Calculated properties

Crystal & Symmetry & System & Theory & V/N [Å^3/atom] \\
\hline
Sc$_{4}$PtNi$_{2}$Al & R$\bar{3}$m, No. 166 & under biaxial strain of -1% in the (0001) plane & DFT (r2SCAN) & 17.0 \\